r²SCAN run on Ba4As2O in I4mm, (100) surface, 5.1 Å film finished: mean distance to the closest neighbouring atom = 2.818 Å, height difference between the highest and lowest nuclei in the film = 4.620 Å, minimum interatomic distance = 2.529 Å
LDA run on Pd2GeO6, sheet finished: theoretical largest energy gap near the Fermi level = 1.603 eV, theoretical energy of the lowest unoccupied state relative to the highest occupied state = 1.603 eV
HSE run on (11-20) BaNi3 surface in P63/mmc, hexagonal, 10.2 Å film finished: work function Φ = 2.7 eV
r²SCAN run on (001) Sc2TiO5 surface in Cmcm, orthorhombic, 20.0 Å film finished: E_vac − E_CBM = 4.0 eV
LDA run on (11-20) Zr4GaSnC2 surface in P-6m2, hexagonal, 5.0 Å film finished: work function Φ = 3.7 eV
HISS run on (010) Mo2N3 surface in Cm, monoclinic, 4.3 Å film finished: VBM depth below vacuum = 4.2 eV
rVV10 run on molybdenum(VI) nitride trichloride (MoNCl3) in P-1, triclinic, sheet, 1 layer finished: E_vac − E_CBM = 6.1 eV
GGA-PBEsol run on BaPt2As2 in I4/mmm, neutral Ba vacancy, 25-atom cell finished: average DOS within approximately ±0.4 eV of the Fermi level = 0.480 states/eV per atom
optB86b-vdW run on LiZrNiIn in F-43m, Cu substituting for Ni, 1 in 8 finished: theoretical largest energy gap near the Fermi level = 0.602 eV, theoretical energy of the lowest unoccupied state relative to the highest occupied state = 0.000 eV
r²SCAN run on (10-10) Sc2Se surface in P63/mmc, hexagonal, 9.2 Å film finished: mean distance to the closest neighbouring atom = 2.680 Å, height difference between the highest and lowest nuclei in the film = 8.069 Å, minimum interatomic distance = 2.606 Å
HISS run on Zr6RhAl2 in P-62m, hexagonal, neutral Al vacancy, 27-atom cell finished: average DOS within approximately ±0.4 eV of the Fermi level = 0.761 states/eV per atom
SevenNet-l3i5 (machine-learned potential) run on (100) HfWTi2O8 surface in Cmmm, orthorhombic, 9.9 Å film finished: surface energy γ = 0.8 J/m^2